First-principles data

We ran SevenNet-0 (machine-learned potential) on La2Al2Se (space group R-3m) and found that its lowest zone-center optical phonon frequency (negative if imaginary) is 72.03 cm⁻¹.
We ran PBEsol on BaAuBiSe3 (space group P21/m) and found that its lowest zone-center optical phonon frequency (negative if imaginary) is -34.99 cm⁻¹.
When ZrIrP (space group Pnma) is calculated with PBEsol, the lowest zone-center optical phonon frequency (negative if imaginary) is 71.56 cm⁻¹.
We ran r2SCAN on ordered In0.5Al0.5Se (space group R3m, No. 160) and found that its lowest zone-center optical phonon frequency (negative if imaginary) is 21.96 cm⁻¹.
We ran PBEsol on Ti2Ru3Ni2Al3 (space group C2/m, No. 12) and found that its lowest zone-center optical phonon frequency (negative if imaginary) is 135.8 cm⁻¹.
When Sn4Bi2P (space group R-3m, No. 166) is calculated with PBEsol, the lowest zone-center optical phonon frequency (negative if imaginary) is 44.91 cm⁻¹.
When Sr2Pd2Ga (space group Immm, No. 71) is calculated with MACE-MPA-0 (machine-learned potential), the lowest zone-center optical phonon frequency (negative if imaginary) is 79.40 cm⁻¹.
When SrAg2In5 (space group Immm, No. 71) is calculated with PBEsol, the lowest zone-center optical phonon frequency (negative if imaginary) is 42.00 cm⁻¹.
We ran PBEsol on Ru2Ir2CuAl3 (space group R-3m, No. 166) and found that its lowest zone-center optical phonon frequency (negative if imaginary) is 120.7 cm⁻¹.
We ran PBEsol on BaNiGe2 (space group R-3m) and found that its lowest zone-center optical phonon frequency (negative if imaginary) is 96.58 cm⁻¹.
We ran PBEsol on Ca4YIn5 (space group P4/mmm, No. 123) and found that its lowest zone-center optical phonon frequency (negative if imaginary) is 47.03 cm⁻¹.
We ran LDA on NbS2H (space group R3m, No. 160) and found that its lowest zone-center optical phonon frequency (negative if imaginary) is 259.8 cm⁻¹.
We ran PBEsol on SrCO3 (space group Ama2) and found that its lowest zone-center optical phonon frequency (negative if imaginary) is 55.11 cm⁻¹.
We ran PET-OMat-S+D3(BJ) (machine-learned potential) on ZrBrCl (space group P2_1/m, No. 11) and found that its lowest zone-center optical phonon frequency (negative if imaginary) is 107.4 cm⁻¹.
We ran PBEsol on In3Ga2As2Sb3 (space group I-4m2) and found that its lowest zone-center optical phonon frequency (negative if imaginary) is 31.28 cm⁻¹.
We ran EAM (force field) on Ti4Mo (space group P21/m) (remark: doubtful: it relaxed to a cell whose proportions differ from the given one's by over 8%) and found that its lowest zone-center optical phonon frequency (negative if imaginary) is 77.81 cm⁻¹.
We ran MACE-MPA-0 (machine-learned potential) on Rb3As2 (space group C2/c, No. 15) and found that its lowest zone-center optical phonon frequency (negative if imaginary) is 42.57 cm⁻¹.
We ran PBEsol on NbMoSi (space group Pnma, No. 62) and found that its lowest zone-center optical phonon frequency (negative if imaginary) is 108.4 cm⁻¹.
We ran PET-MAD-S 1.6 (machine-learned potential) on YZrB4 (space group P6/mmm) and found that its lowest zone-center optical phonon frequency (negative if imaginary) is 181.2 cm⁻¹.
When Rb2TiCl4Br2 (space group I4/mmm) is calculated with PBEsol, the lowest zone-center optical phonon frequency (negative if imaginary) is 19.46 cm⁻¹.
We ran PBEsol on Ba4AuAg2 (space group C2/m) and found that its lowest zone-center optical phonon frequency (negative if imaginary) is 41.01 cm⁻¹.
We ran PBEsol on BeCdHgTe3 (space group Cm, No. 8) and found that its lowest zone-center optical phonon frequency (negative if imaginary) is 29.41 cm⁻¹.
We ran PBEsol on Mg3WN3 (space group Cmcm, No. 63) and found that its lowest zone-center optical phonon frequency (negative if imaginary) is 106.8 cm⁻¹.
We ran MACE-MPA-0 (machine-learned potential) on La2PdO2 (space group I4/mmm, No. 139) and found that its lowest zone-center optical phonon frequency (negative if imaginary) is 67.64 cm⁻¹.